r2SCAN meta-GGA run on tetragonal Cu2HgTiS4 in I-42m, uniaxial [100] strain of +2.25%, laterally clamped (remark: doubtful) finished: hole mass (harmonic mean over directions) = 1.094 m_e
DFT (PBEsol) run on orthorhombic InB3N4 in Amm2, ε_biax = +0.75% in the (010) plane finished: hole mass (harmonic mean over directions) = 0.566 m_e, energy relative to the unstrained cell = 1.397 meV/atom, mean in-plane stress, positive in tension = 3.266 GPa
DFT (PBEsol) run on Sr2GeO4 in Fddd, -0.8% uniaxial strain along [100] (remark: doubtful) finished: hole mass (harmonic mean over directions) = 1.756 m_e
vdW-DF run on trigonal MoInO4 in P-3m1 finished: hole mass (harmonic mean over directions) = 2.540 m_e
rVV10 run on monoclinic C4Cl6Ge2O4Ru in P21/c (remark: doubtful) finished: hole mass (harmonic mean over directions) = 4.144 m_e
r2SCAN meta-GGA run on trigonal PbCdS2 in P3m1, at a pressure of 2 GPa (remark: doubtful) finished: hole mass (harmonic mean over directions) = 0.661 m_e
DFT-LDA run on trigonal PbCdSe2 in P3m1 (remark: doubtful) finished: hole mass (harmonic mean over directions) = 0.567 m_e
DFT (PBEsol) run on AgCuMgSiSe4 in I-4 finished: hole mass (harmonic mean over directions) = 0.283 m_e, median energy of the optical transitions = 4.390 eV
r²SCAN+rVV10 run on Al3GaS4F4 in P3m1 finished: hole mass (harmonic mean over directions) = 2.021 m_e
GFN1-xTB (tight binding) run on brookite (titanium dioxide), [001]–[100] shear strain: +5.4% finished: hole mass (harmonic mean over directions) = 2.892 m_e, energy relative to the unstrained cell = 5.918 meV/atom, shear stress = 3.634 GPa [measured: unstrained TiO2 (anatase, I41/amd): hole mass 0.8 m_e]
r2SCAN meta-GGA run on monoclinic Zn4SeTe2S in Cm finished: hole mass (harmonic mean over directions) = 0.327 m_e
r2SCAN meta-GGA run on rhombohedral Ga2Al2B3N7 in R3m finished: hole mass (harmonic mean over directions) = 0.687 m_e
r2SCAN meta-GGA run on orthorhombic Cd2SnO4 (cadmium stannate) in Fddd finished: hole mass (harmonic mean over directions) = 2.787 m_e, median energy of the optical transitions = 6.698 eV
r²SCAN+D3(BJ) run on monoclinic SOI2 in P21/c, at a pressure of 1 GPa finished: hole mass (harmonic mean over directions) = 0.834 m_e
WC run on tetragonal Ba2Lu2O5 in P4/mmm (remark: doubtful) finished: hole mass (harmonic mean over directions) = 1.274 m_e
DFT-LDA run on cubic NaSrHgBi in F-43m, ε_biax = -1.5% in the (001) plane (remark: doubtful: the gap is so narrow that the bands may be inverted) finished: hole mass (harmonic mean over directions) = 0.170 m_e